La₃Cu₂Sn₄ (space group C2/m), +2% equibiaxial strain in (100), other strain components zero | DFT-HSE06 | computed band gap 0.00 eV